{"formula": "cubic Sn1 Ti6 Zn1", "sg": "No. 200", "xc": "PET-OMAD-S (machine-learned potential)", "longitudinal sound speed in the polycrystalline material [km s⁻¹]": 5.431, "transverse elastic wave velocity in the polycrystal [km s⁻¹]": 2.894, "Debye temperature from elastic wave velocities [K]": 379.2}
{"formula": "orthorhombic Ag2 Au2 Se1 Te1", "sg": "No. 35", "xc": "r2SCAN+rVV10", "remark": "doubtful: it includes the strain energy of another functional's geometry", "mixing enthalpy with respect to P4mm Ag4TeSe and P4mm Au4TeSe [meV per atom]": -41.61}
{"formula": "rhombohedral Ba4 Br1 F1 N2", "sg": "No. 166", "xc": "PBEsol0", "lowest ω_opt(Γ) (< 0 if imaginary) [cm⁻¹]": 27.74}
{"formula": "2H-CuAlO2", "sg": "No. 194", "case": "biaxial ε∥ = +1.6%, (10-10) plane", "xc": "HSEsol", "calculated band gap [eV]": 3.4}
{"formula": "tetragonal Pd1 V2", "sg": "No. 129", "xc": "PET-OMAD-S (machine-learned potential)", "remark": "without LO-TO splitting", "ω_max(Γ) [cm⁻¹]": 315}
{"formula": "monoclinic Co1 Cu2 Pt1", "sg": "No. 12", "xc": "HSE06", "average volume per atom [Å^3/atom]": 13}
{"formula": "tetragonal Pd5 Rh1", "sg": "No. 123", "case": "biaxial ε∥ = -1%, (100) plane", "xc": "PBEsol", "lowest ω_opt(Γ) (< 0 if imaginary) [cm⁻¹]": 76.35}
{"formula": "orthorhombic Cu1 Si1", "sg": "No. 71", "xc": "AM05", "average volume per atom [Å^3/atom]": 14}